According to B2GP-PLYP-D3(BJ)//ωB97X-D3(BJ), the gas-phase dissociative ionization e⁻ + AlBr3 → AlBr2 + Br⁺ + 2 e⁻ (remark: not checked against measurements) has a thermochemical onset at 0 K of 15.81 eV.
At the RPBE + defect scattering theory level, interstitial F in RuSi (Pm-3m) (remark: not checked against measurements; may not be converged with the cell's size; a host atom left its site as it relaxed) shows a residual resistivity per atomic percent in the dilute limit of 5.85 μΩ cm per at.%.
At the PBEsol level, the band of the antisymmetric Si-O stretch of O bonded to two Si (one mode per cell) at the reacting site before the step O-SiHCl2* + H2O → O-SiHCl(OH)* + HCl (earlier: SiHCl3 binds at O-H and loses Cl as HCl) on a-SiO₂ (4.1 OH/nm²) (simulation cell of 1.5 nm²) (remark: not checked against measurements; one small patch, and a learned potential made the glass; rough, from few k-points) shows an in-plane infrared intensity Ix + Iy per cell of 380 km/mol.
At the B3LYP-D4/C-PCM level, the first transition state in the aqueous cleavage of the Si-N bond of Si(NH2)3-N(SiH3)2 (a cluster model of silicon nitride) by H3PO4 with H3O⁺ (3 further explicit waters, etchant at 1 mol/L, its parts already together, associative path; at this point: Si-O forms) shows a Si-N bond distance (bond to the leaving group) of 1.688 Å, an imaginary frequency (absolute value) of 40 cm^-1, an interatomic distance r(Si-O) for the developing bond of 2.900 Å and an angle θ between the incipient bond and the bond to the leaving group (LG) of 86 deg.
According to LAK on r2SCAN geometries, an O atom (bonded to 2 In and 2 Zn; 2.90 Å from the defect) at an O vacancy holding one H (charge +1; as H on metal; the missing O was bonded to 2 In, 1 Ga and 1 Zn; nearest metals Ga at 2.0 Å, In at 2.3 Å, Zn at 2.3 Å, In at 2.4 Å and Zn at 3.3 Å) in a-InGaZnO₄ (remark: such values missed their lab check; a learned potential made the glass) has an oxygen-17 quadrupolar coupling C_Q of 2.30 MHz.
According to HSE06-D3(BJ)//r2SCAN+rVV10, the reaction H* + H* → H2(g) (recombinative desorption) at two top atoms that surface each other across a trough (Ga-H and N-H) on otherwise clean GaN(101̄0) surface (surface supercell of 1.32 nm²) (remark: not checked against measurements) has a reaction energy with products at infinite separation of 1.52 eV, a ΔE_rxn (adsorbed products, before desorption) of 1.34 eV and a product desorption energy of 0.19 eV.
At the rev-vdW-DF2//r2SCAN+rVV10 level, the reaction YCl3* + pyridine(g) → YCl3(py)* (py = pyridine) at a top Y atom (originally bonded to 5 O) on bare bixbyite Y2O3(111) (1.94 nm² cell) (remark: not checked against measurements; a state may be metastable) shows a reaction energy for uptake of the ligand of -0.05 eV.
According to HSE06-D3(BJ)//r2SCAN+rVV10, the reaction GeH4(g) → GeH3* + H* (dissociative adsorption) at the two atoms of one dimer (bare Ge and bare Ge) on H-terminated Ge(001)-(2×1) except at the reaction site (surface supercell of 2.56 nm²) (remark: not checked against measurements) has a precursor-state adsorption energy before reaction (negative = bound) of -0.47 eV and a reaction energy from separated reactants to product of -1.93 eV.
At the r2SCAN + a Boltzmann size-effect model level, LiAg2Al (Fm-3m) ((111) top surface, current in that plane and perpendicular to [10-1], single crystal with fully diffuse surfaces) (remark: not checked against measurements; its bulk resistivity comes from a calculation that missed its lab check) shows a resistivity of a 5 nm wide square wire at 295 K of 21.1 μΩ-cm, a resistivity of a 10 nm wide square wire at 295 K of 12.9 μΩ-cm and a resistivity of a 20 nm wide square wire at 295 K of 8.75 μΩ-cm.
According to r2SCAN+rVV10, bis(1-dimethylamino-2-propoxo)nickel adsorbed on hydroxylated α-Al2O3(0001), with 15.3 bridging OH per nm² (adsorbed as the whole molecule, 0.73 per square nanometre) has a surface distortion energy of 0.12 eV, an energy cost of distorting the adsorbate from its free geometry to its adsorbed geometry of 0.16 eV, an interaction energy between the deformed adsorbate and the deformed surface of -1.62 eV and a change in nonlocal dispersion energy on adsorption of -0.80 eV.
At the r2SCAN+rVV10 level, octafluorocyclobutane adsorbed on bare Rh(111) (coverage 1.01 per nm², intact) (remark: this method missed its lab check) shows an energy of adsorption, negative when adsorption is favorable of -0.47 eV.
At the HISS level, interstitial C near the interface of SiO2 on 4H-SiC(1-100) (0.1 Å into the amorphous SiO2 from interface 1, bonded to 1 C + 1 O + 1 Si at charge +2, bonded to 1 C + 3 Si at charge -2, Fermi level at the VBM of 4H-SiC, against graphite) (remark: one site in one model; not checked against measurements) shows a formation energy for a defect charge of +2 of 1.18 eV, a formation energy for a defect charge of +1 of 2.38 eV, a formation energy for a defect charge of -1 of 6.79 eV and a formation energy for a defect charge of -2 of 10.71 eV.
At the PBEsol level, a single Ru adatom on Re(0001) (remark: the same calculation in r2SCAN+rVV10 missed its lab check on barriers) shows an activation energy for adatom hopping along the easiest direction of 0.562 eV.
According to PBEsol ΔSCF on r2SCAN geometries, Vac_{Ga}-Hᵢ in gallium arsenide (GaAs) (charge -2, atom: Ga with 4 As at 2.41 to 2.49 Å, 3.9 Å from the defect) (remark: such values missed their lab check, which had only other elements; one k-point can split like atoms by about 0.3 eV) has a Ga 2p XPS chemical shift relative to the defect-free host of -0.58 eV.
At the r2SCAN+rVV10 level, an orthorhombic (Pca2_1) Hf₀.₅Zr₀.₅O₂(001) ferroelectric capacitor with C-terminated TaC(111) electrodes at zero bias (8 cation planes thick, ordered alloy, rock-salt TaC strained to fit the film, single domain, polarization counted from cubic fluorite) (remark: not checked against measurements) shows a minimum principal strain of the electrode matched to the film (tensile positive) of -4.1 % and a principal strain ε_max of the electrode constrained to the film lattice (negative if compressive) of -3.8 %.
According to r²SCAN, Si_C antisite at the Si core of the Lomer edge dislocation in cubic SiC (F4̄3m) (Burgers vector 1/2⟨110⟩, line along ⟨110⟩, glide plane (001), core structure: 5/7 ring, one defect per 12.3 Å of line) (remark: this method missed its lab check in Si; the crystal between the cell's cores is strongly sheared) has a defect–dislocation binding energy at EF = EV + 0.34 eV, positive for attraction of 4.45 eV and a defect–dislocation binding energy at EF = EV + 1.66 eV, positive for attraction of 4.36 eV.
At the r2SCAN+rVV10//rev-vdW-DF2 level, the reaction Ti(CH3C(CH2)CH3)(CH3)Cl2* → Ti(CH3)Cl2* + CH3C(CH2)CH3* on Al-terminated Al3Ti(110) (remark: this method puts whole depositions too far uphill; may include the slab's own magnetism) shows a reaction energy at infinite separation of the adsorbed species of 0.06 eV.
According to transition-state theory on r2SCAN+rVV10, the reaction Sb(CH3)3(g) → Sb(CH3)2* + CH3* (dissociative adsorption) at two bonded surface atoms (bare Si and bare Si) on otherwise H-covered Si(110) (1.25 nm² cell) (remark: this method missed its lab check on barriers) has a base-10 logarithm of the rate constant (s⁻¹) at 400 °C, with the adsorbed state as the initial state of 3.1, a base-10 logarithm of the rate constant (s⁻¹) at 600 °C, with the adsorbed state as the initial state of 5.8, a base-10 logarithm of the rate constant (s⁻¹) at 800 °C, with the adsorbed state as the initial state of 7.5 and a base-10 logarithm of the rate constant (s⁻¹) at 1000 °C, with the adsorbed state as the initial state of 8.7.
According to rev-vdW-DF2 + harmonic transition-state theory, outward diffusion of N at the stepped Mo(321) surface (1.8 N atoms/nm², from its most stable site up to 2.15 Å deep to that on the surface) has a log₁₀ k (T = 200 °C, k in s⁻¹) of 3.9, a log₁₀ k (T = 300 °C, k in s⁻¹) of 5.5 and a log₁₀ k (T = 400 °C, k in s⁻¹) of 6.6.
At the r2SCAN-D4//PBE0-D3(BJ) level, the gas-phase reaction La(OiPr)3 + H2O → La(OH)(OiPr)2 + iPrOH (remark: not checked against measurements; the saddle lies below the separated products; the reactants first form a complex; the barrier from the reactants' complex may be much higher) shows a single-step enthalpy barrier at 298 K from separated reactants of -65.8 kJ/mol.
According to ωB97M-V//ωB97X-D3(BJ), gaseous Nb(NEt2) (name: (diethylamido)niobium) has a Nb 5s character of the excess-electron orbital in the relaxed anion of 86 %, a portion of the geometry-optimised anion's extra-electron orbital falling outside the shells occupied in the free atoms of 9 % and an RMS radius of the excess-electron orbital in the relaxed anion of 2.9 Å.
At the r2SCAN+rVV10 level, the reaction Zr-O + H2O → Zr-OH + H-O of one molecule with one Zr-O bond in amorphous ZrO2 (at one 2.05 Å bond picked as typical, with the attacked Zr bonded to 7 O, and the leaving O to 3 Zr at angles of 98° and 140° to the bond, at the transition state) (remark: a learned potential made the glass; other bonds change too; the attacked bond doesn't fully break) shows a Bader atomic charge Q of the attacked zirconium centre of 2.65 e, a q_Bader(leaving O) of -1.34 e, a Bader charge of the oxygen from the molecule of -1.35 e and an AIM charge on the hydrogen atom being transferred of 0.64 e.
At the LAK level, tetragonal yttrium silver antimonide (YAgSb₂) (P4/nmm) (structure optimized with r2SCAN) shows a resistivity–mean free path product for transport along a, constant-λ approximation of 18.0 ×10⁻¹⁶ Ω m², a ρ₀λ product along c (constant mean free path approximation) of 79.9 ×10⁻¹⁶ Ω m² and a resistivity times electron mean free path (same λ for all states, from the directional mean of the conductivity) of 24.3 ×10⁻¹⁶ Ω m².
At the r2SCAN+rVV10 level, polar orthorhombic (Pca21) ZrO2 with N on 3.12% of the anion sites and compensating vacancies on 1.56% of the O sites (stress-free, Zr32O61N2 cell) shows a density ρ of 5.984 g/cc and an effective polar optical phonon frequency of 307 cm^-1.
At the ωB97M-V/SMD//B3LYP-D4 with no outer waters and a literature proton hydration energy level, the aqueous equilibrium [Si(C2H3O2)(OH)4]⁻ ⇌ [SiO2(C2H3O2)(OH)]²⁻ + H2O + H⁺ (ligand, in any protonation state: acetate) (remark: this method missed its lab check; the method's mean absolute error on like measurements is 4.1 log units) shows an acidity constant pK_a at 25 °C of 22.9 and a ΔrG° at 25 °C of 130.6 kJ/mol.
According to HISS, a peroxide O-O bond arising from self-trapping of holes (net charge +2) in amorphous In-Ga-Zn-O with [In]:[Ga]:[Zn] = 5:1:6 (averaged over sites at the valence band maximum) (remark: a learned potential made the glass; not checked against measurements, and a related check on crystals missed) has a (+2/0) charge transition level below the CBM of 1.83 eV and a (+2/0) charge transition level above the VBM of 1.22 eV.
According to HSE06 on r2SCAN geometries, a Ga atom (bonded to 4 O; 2.62 Å from the defect) at interstitial H (charge -1; as H on metal; nearest metals Ga at 1.6 Å, Zn at 2.0 Å, Ga at 2.6 Å, Ga at 2.9 Å and Ga at 3.0 Å) in amorphous phase of In-Ga-Zn-O with 1:3:2 cation stoichiometry (remark: such values missed their lab check; a learned potential made the glass; usually not the lowest form at this charge) has a ⁷¹Ga quadrupolar coupling constant C_Q of 11.4 MHz.
According to PBEsol on rescaled r2SCAN geometries, a self-supporting film (orientation (111), thickness 0.46 nm) of tetragonal intermetallic TiAl (P4/mmm) (hkl in the 4-atom cell basis, number of atomic layers = 2) (remark: a lower magnetic state may have been missed) has a largest atomic moment, m_max of 0.84 Bohr magnetons, a lowest signed atom-resolved magnetic moment (positive along the largest moment) of 0.00 Bohr magnetons and a sum of local magnetic moments per 4-atom cell of 1.68 Bohr magnetons.
According to r²SCAN, an O atom (bonded to 2 In, 1 Ga and 1 Zn; to 2 In and 1 Ga without the defect; 3.04 Å from the defect) at an O vacancy holding two H (charge 0; as two H on metals; the missing O was bonded to 2 In, 1 Ga and 1 Zn; nearest metals Zn at 1.9 Å, Ga at 2.1 Å, In at 2.5 Å, In at 3.1 Å and In at 3.6 Å) in amorphous phase of In-Ga-Zn-O with 3:2:1 cation stoichiometry (remark: not checked against measurements; a learned potential made the glass; with the core hole its sign may differ) has a ΔEB(O 1s, initial state) with respect to the pristine-film O average of 0.41 eV and an O 1s BE shift (initial state only, same atom, defective minus pristine) of 0.07 eV.
At the PBE0-D3(BJ) on r2SCAN+rVV10 geometries level, one H2 molecule in Nb₂O₅ (amorphous) (at one supercell's bottleneck, ringed by 6 Nb and 6 O atoms and centred 2.03 Å from the nearest atom of the empty host, with a closest H–O contact of 2.04 Å) (remark: not checked against measurements; a learned potential made the glass) shows an energy barrier for permeation from the gas phase to the highest saddle point on the most favourable path through the glass of 0.75 eV and a bottleneck energy of the easiest diffusion path through the glass, relative to the most stable site of 0.83 eV.
At the optB88-vdW//r2SCAN+rVV10 level, the reaction O-H* + HfCl4 → O-HfCl3* + HCl at a full inhibitor layer of butylamine (bound by BuNH2 + OH* → C4H10N* + H2O; 4.2 per nm²), less one molecule per cell, on amorphous HfO₂ surface with an OH density of 6.7 nm⁻² (supercell area of 1.19 nm²) (remark: not checked against measurements; an unconfirmed saddle; one patch of a glass that a learned potential made) shows a transition-state energy relative to the separated reactants of -0.94 eV, an ETS − EIS, with the adsorbed state as initial state (IS) of 1.01 eV and an inhibitor-induced shift in transition-state energy (inhibited minus uninhibited surface, each at its best site) of 0.55 eV.
According to PBEsol on r2SCAN geometries, substitutional rhodium on an tantalum site in a-Ta₄N₅ (site average) (remark: not checked against measurements; a learned potential made the glass; some hops differ from the host atom's; sites were chosen for an easy hop of the host's atom) has an energy gained on bringing a Ta vacancy from far away to a neighbouring site of -0.75 eV and an activation energy offset from tantalum self-diffusion by vacancy hopping (migration energy difference minus vacancy binding energy) of 0.31 eV.